First-principles data

compound  symmetry  functional  computed band gap Eg [eV]  expt.
TaVH2Se4  P-6m2, No. 187  r2SCAN+rVV10  0.97  -
BaAl2Se2S2  Cccm, No. 66  HSE06  4.32  -
MgAl2Se4  P-3m1, No. 164  HSEsol  0.24  -
CaSiN2  Pna21, No. 33  evGW0  5.72  CaSiN2 (orthorhombic, Pbca): optical gap = 4.16 eV (powder, diffuse reflection spectrum)
LiAlF4  I-4m2, No. 119  DD-r2SCANH  14.46  -
HfZr2O  C2221, No. 20  r2SCAN  0.00  -
RbAgBr3  P21/c  HSE06  1.17  -
K2Ti6O12S  C2/m  r2SCAN+rVV10  1.57  -